Computed values

With r²SCAN, we obtain for Ga2Ca3Ge2 (Immm, no. 71) an imaginary part of the interband dielectric function at 0.5 eV of 5.4, an imaginary part of the interband dielectric function at 0.75 eV of 4.7, an imaginary part of the interband dielectric function at 1 eV of 10, an imaginary part of the interband dielectric function at 1.25 eV of 13, an imaginary part of the interband dielectric function at 1.5 eV of 8.6 and an imaginary part of the interband dielectric function at 2 eV of 13. Calculations on Ba2Pt4GaGe3 (P-4m2) with r²SCAN yield an imaginary part of the interband dielectric function at 0.5 eV of 68, an imaginary part of the interband dielectric function at 0.75 eV of 49, an imaginary part of the interband dielectric function at 1 eV of 32, an imaginary part of the interband dielectric function at 1.25 eV of 25, an imaginary part of the interband dielectric function at 1.5 eV of 22 and an imaginary part of the interband dielectric function at 2 eV of 13. Calculations on Pt4InB (C2/c) with r²SCAN yield an imaginary part of the interband dielectric function at 3 eV of 10 and an imaginary part of the interband dielectric function at 5 eV of 9.0. Calculations on Pd2SbO6 (P4_2/mnm, no. 136) with r²SCAN yield an imaginary part of the interband dielectric function at 0.5 eV of 9.5, an imaginary part of the interband dielectric function at 0.75 eV of 20, an imaginary part of the interband dielectric function at 1 eV of 20, an imaginary part of the interband dielectric function at 1.25 eV of 8.7, an imaginary part of the interband dielectric function at 1.5 eV of 4.9 and an imaginary part of the interband dielectric function at 2 eV of 2.8. Calculations on TiRh2Al8 (Immm) with r²SCAN yield an imaginary part of the interband dielectric function at 0.5 eV of 36, an imaginary part of the interband dielectric function at 0.75 eV of 36, an imaginary part of the interband dielectric function at 1 eV of 23, an imaginary part of the interband dielectric function at 1.25 eV of 20, an imaginary part of the interband dielectric function at 1.5 eV of 24 and an imaginary part of the interband dielectric function at 2 eV of 21. Calculations on Bi2PtBa2 (C2/m, no. 12) with r2SCAN+rVV10 yield an imaginary part of the interband dielectric function at 0.5 eV of 34, an imaginary part of the interband dielectric function at 0.75 eV of 25, an imaginary part of the interband dielectric function at 1 eV of 14, an imaginary part of the interband dielectric function at 1.25 eV of 9.0, an imaginary part of the interband dielectric function at 1.5 eV of 8.0 and an imaginary part of the interband dielectric function at 2 eV of 9.8. With r²SCAN, we obtain for BiPd3Ca (Imma, no. 74) an imaginary part of the interband dielectric function at 0.5 eV of 45, an imaginary part of the interband dielectric function at 0.75 eV of 31, an imaginary part of the interband dielectric function at 1 eV of 34, an imaginary part of the interband dielectric function at 1.25 eV of 32, an imaginary part of the interband dielectric function at 1.5 eV of 27 and an imaginary part of the interband dielectric function at 2 eV of 16. Calculations on Pd9TaSb2 (P4/mmm, no. 123) with r²SCAN yield an imaginary part of the interband dielectric function at 0.5 eV of 45, an imaginary part of the interband dielectric function at 0.75 eV of 42, an imaginary part of the interband dielectric function at 1 eV of 36, an imaginary part of the interband dielectric function at 1.25 eV of 30, an imaginary part of the interband dielectric function at 1.5 eV of 33 and an imaginary part of the interband dielectric function at 2 eV of 31. With r²SCAN, we obtain for AgMg4Y (Pmma, no. 51) an imaginary part of the interband dielectric function at 0.5 eV of 70, an imaginary part of the interband dielectric function at 0.75 eV of 50, an imaginary part of the interband dielectric function at 1 eV of 47, an imaginary part of the interband dielectric function at 1.25 eV of 43, an imaginary part of the interband dielectric function at 1.5 eV of 34 and an imaginary part of the interband dielectric function at 2 eV of 18. Calculations on AgNb2Se4 (P3m1) with r2SCAN+rVV10 yield an imaginary part of the interband dielectric function at 0.5 eV of 0.10, an imaginary part of the interband dielectric function at 0.75 eV of 0.08, an imaginary part of the interband dielectric function at 1 eV of 2.6, an imaginary part of the interband dielectric function at 1.25 eV of 5.3, an imaginary part of the interband dielectric function at 1.5 eV of 4.8 and an imaginary part of the interband dielectric function at 2 eV of 3.9. With r²SCAN, we obtain for Y4P3Te (P63/mmc) an imaginary part of the interband dielectric function at 3 eV of 9.9 and an imaginary part of the interband dielectric function at 5 eV of 8.7. Calculations on ErZnTl (P63/mmc) with r²SCAN yield an imaginary part of the interband dielectric function at 3 eV of 14 and an imaginary part of the interband dielectric function at 5 eV of 7.6.